Computed values

[r²SCAN] MgNiSn2O6 [R3], spins ferromagnetic: a-axis length = 5.255 Å, cell length c = 14.03 Å, ρ_calc = 6.180 g/cm³, mean NN distance = 2.037 Å